Simulation summary

hybrid DFT (HSE06) run on Co4Ga [I4/m], -3.6% biaxial strain in the (001) plane, other dimensions held finished: net spin moment = 1.29 μ_B/atom
DFT (r2SCAN) run on Zr2LaSi [Cmcm] finished: mean atomic volume = 24.9 Å^3/atom
GFN1-xTB (tight binding) run on AlGa3N4 [P3m1], -0.8% uniaxial deformation along [0001] finished: mean atomic volume = 12.8 Å^3/atom
PET-OMAD-S+D3(BJ) (machine-learned potential) run on V2MgO2F8 [C2/m] finished: mean atomic volume = 13.9 Å^3/atom